With optB88-vdW//r2SCAN+rVV10, we obtain for tetrakis(dimethylamido)hafnium adsorbed on a full inhibitor layer of ethanol (bound by EtOH + OH* → C2H5O* + H2O; 3.4 per nm²), less one molecule per cell, on amorphous MoO3 surface bearing 4.1 OH groups per square nanometer, a model of the native oxide on Mo metal (simulation cell cross-section 1.46 nm²) (remark: not checked against measurements; a structure isn't fully relaxed; one patch of a glass that a learned potential made) a molecular adsorption energy (negative if bound) of -2.32 eV.
With r2SCAN+rVV10, we obtain for one Hf atom on unsupported 1H-MoS2 monolayer with three S columns removed around a single ring (as-landed position, N_sheet = 75 with PBC) a highest filled level relative to the vacuum (on the atom's side) of -5.41 eV and a lowest empty level relative to the vacuum (on the atom's side) of -4.90 eV.
Calculations on substitutional arsenic on the tellurium site (AsTe) in alpha-tellurium dioxide with DD-RSH-CAM yield a distance from the As atom to its nearest neighbour, O (charge +1) of 1.64 Å, a displacement of the As atom from the lattice site (charge +1) of 0.49 Å, a distance from the As atom to its nearest neighbour, O (charge -1) of 1.75 Å and a displacement of the As atom from the lattice site (charge -1) of 0.13 Å.
Calculations on the gas-phase reaction HCl + cyclo[OSiH2OSiH2OSiH2] → HOSiH2OSiH2OSiH2Cl (second reactant: a molecular model of a siloxane ring of three Si; surface modeled: silica) with ωB97X-D3(BJ) yield a reaction entropy at 298 K and 1 bar of -101.1 J/(mol K) and a zero-point contribution to the reaction enthalpy of 10.9 kJ/mol.
With PBEsol ΔSCF on r2SCAN+rVV10 geometries, we obtain for an O atom (bonded to H and O, and to Mg of the surface; donating an H bond to O; one of 2 alike) of intact adsorbed H2O2 on pristine MgO (100) facet (at a coverage of 0.71/nm²) (remark: less sure, as electrons probably drifted into a level that the hole pulls down) a core-level O 1s binding energy (from the vacuum level of the adsorbate-free surface, calibrated to one measured line) of 537.71 eV and a core-level O 1s binding-energy shift (relative to the substrate's own line) of 3.67 eV.
With r2SCAN+rVV10, we obtain for Ga0.75Sc0.25N (wurtzite), Lu content 4.17% of cation sites (fully relaxed, one Ga34Sc12Lu2N48 SQS, uniform switching through the layered hexagonal (P6_3/mmc) structure) (remark: this method missed its lab check; real films switch at far lower fields) an intrinsic coercive field from the path's steepest slope (forward) of 23.3 MV/cm and an intrinsic coercive field from the path's steepest slope (backward) of 23.0 MV/cm.
Calculations on Mo(CH2CHCH2)(CO)(ads) → Mo(CO)(ads) + CH2CHCH2(ads) on Mo(110) with r2SCAN+rVV10//rev-vdW-DF2 (remark: this method puts whole depositions too far uphill) yield a reaction energy (each species adsorbed separately) of 0.28 eV.
With r2SCAN+rVV10, we obtain for the reaction O-Si(nPr)(OMe)2* + H2O + H2O → O-Si(nPr)(OH)(OMe)* + MeOH + H2O (co-reactant's ligand exchange; following O-H* + Si(nPr)(OMe)3 → O-Si(nPr)(OMe)2* + MeOH; the grafted Si is bonded to one O of the surface) on hydroxylated α-cristobalite SiO2(101) with 4.9 single silanols per nm² (periodic surface cell, 1.63 nm²) (remark: this method missed its lab check on barriers) an activation barrier (from the adsorbed state) of 1.29 eV, a transition-state energy (relative to the separated reactants) of 0.05 eV, a reverse barrier (from the adsorbed products) of 1.08 eV and an overall barrier (largest rise from any state to a later one, desorption included) of 1.30 eV.
With ωB97M-V/SMD//B3LYP-D4, we obtain for the aqueous cleavage of the Si-O bond of Si(OSiH3)2(OH)-OSiH3 (a cluster model of SiO2) by HF with HCl (3 further explicit waters, etchant at 1 mol/L, its parts already together, associative path) (remark: this method missed its lab check; the change with temperature is unreliable) a Gibbs energy barrier at 80 °C (largest rise from the reactants or any minimum reached first) of 73.9 kJ/mol and a log10 of the Eyring rate per bond in s⁻¹ (80 °C, 1 mol/L of preassociated etchant) of 1.9.
With LDA on r2SCAN+rVV10 geometries, we obtain for a Pca2_1 Hf0.5Zr0.5O2(111) ferroelectric capacitor with Pt(111) electrodes under short-circuit boundary conditions (6 cation layers thick, ordered alloy, fcc Pt strained to match the film, abrupt interfaces, single domain, polarization relative to cubic fluorite) (remark: not checked against measurements; an electrode reconstructed) an out-of-plane electric field in the film (negative if it opposes the polarization) of 0.0 MV/cm.
Calculations on gaseous SeCl(OMe) (name: chloro(methoxo)selenium) with ωB97M-V without VV10//ωB97X-D3(BJ) yield a dipole moment of 1.82 D.
Calculations on the aqueous cleavage of the Si-O bond of Si(OH)2F-OSi(OH)3 (a cluster model of SiO2) by NH2OH (by its O) (3 further explicit waters, etchant at 1 mol/L, associative path) with LC-ωPBE-D3(BJ)/SMD//B3LYP-D4 (remark: this method missed its lab check; the change with temperature is unreliable) yield a log10 of the Eyring rate per bond in s⁻¹ (80 °C, 1 mol/L of etchant) of -0.2.